DFT results

1. β-Si3N4(0001) with NH2 and NH coverages of 6.0 and 6.0 nm⁻², gain peak (mostly the antisymmetric N-H stretch of weakly hydrogen-bonded NH2 bonded to Hf and Si) in the infrared difference spectrum (after less before, reacting groups only, field normal to the surface, 20 cm-1 line width) of the step N-H* + HfBr4 → N-HfBr3* + HBr, 1.5 nm² cell: r2SCAN+rVV10 (remark: not checked against measurements; the product may have lower forms) IR intensity increase ΔI per cell, as one line of the same peak height 24 km/mol
2. clean h-La2O3(0001) surface, gain peak (mostly the rock of CH3 bonded to N; the higher in wavenumber of 2 such) in the infrared difference spectrum (after less before, reacting groups only, field normal to the surface, 20 cm-1 line width) of the step SiMe3(NMe2) → SiMe3* + NMe2*, 1.2 nm² cell: r2SCAN+rVV10 (remark: not checked against measurements; the product may have lower forms) IR intensity increase ΔI per cell, as one line of the same peak height 7.7 km/mol
3. NH2/H-terminated AlN(10-10) (one NH2 on each surface Al, one H on each surface N), gain peak (mostly the scissor of NH2 bonded to Al; the lower in wavenumber of 2 such) in the infrared difference spectrum (after less before, reacting groups only, field normal to the surface, 20 cm-1 line width) of the step N-H* + N-Hf(NH2)3* → (N)2Hf(NH2)2* + NH3 (earlier: HfCl4 binds at N-H and loses Cl as HCl, then NH3 replaces the grafted group's Cl with NH2, releasing HCl (three times)), 0.9 nm² cell: r2SCAN+rVV10 (remark: not checked against measurements; the product may have lower forms) IR intensity increase ΔI per cell, as one line of the same peak height 44 km/mol
4. α-cristobalite SiO2(101) with 4.9 single silanols per nm², gain peak (mostly the C-C stretch of CH bonded to two C and Hf; the lower in wavenumber of 2 such) in the infrared difference spectrum (after less before, reacting groups only, field normal to the surface, 20 cm-1 line width) of the step O-H* + HfCp2Cl2 → O-Hf(C5H5)2Cl* + HCl, 1.6 nm² cell: r2SCAN+rVV10 (remark: not checked against measurements; the product may have lower forms) IR intensity increase ΔI per cell, as one line of the same peak height 2.2 km/mol
5. bare InP(110), gain peak (mostly the umbrella of CH3 bonded to Si; the lower in wavenumber of 2 such) in the infrared difference spectrum (after less before, reacting groups only, field normal to the surface, 20 cm-1 line width) of the step SiMe3(NMe2) → SiMe3* + NMe2*, 1.5 nm² cell: r2SCAN+rVV10 (remark: not checked against measurements; the product may have lower forms) IR intensity increase ΔI per cell, as one line of the same peak height 3.3 km/mol